First-principles data

r²SCAN run on niobium nitride (P6̄m2, hexagonal), substitutional Ir impurity at the N site finished: Ir Bader charge = -1.16 e, local magnetic moment on Ir = 0 μ_B, trace of the relaxation volume tensor = 17.1 Å3, shortest iridium-niobium distance = 2.40 angstrom, shortest iridium-nitrogen distance = 2.95 angstrom
r²SCAN run on an extra Ir atom in amorphous Al2SiO5, charge +1, mean over cells (remark: a learned potential made the glass) finished: Bader net charge q_B of Ir at the initial site of the migration path = 0.32 e, M_tot (initial state of migration) = 0.0 μ_B, shortest interatomic distance to Ir in the initial state of migration = 2.06 angstrom, E_strain(IS) of the amorphous host, migration = 2.97 eV
r²SCAN run on an extra Ir atom in hydrogenated amorphous carbon (a-C:H) with 36% H, charge 0, mean over cells' lowest sites (remark: the glass is a bond-switching model; charge or spin leaves the guest in some cells) finished: net Bader charge of Ir = 0.38 e, total magnetic moment = 1 μ_B
r²SCAN run on an extra Ir atom in amorphous Na2Si2O5, charge +2, mean over cells (remark: a learned potential made the glass) finished: Bader net charge q_B of Ir at the initial site of the migration path = 0.94 e, M_tot (initial state of migration) = 1 μ_B, shortest interatomic distance to Ir in the initial state of migration = 1.98 angstrom, E_strain(IS) of the amorphous host, migration = 4.34 eV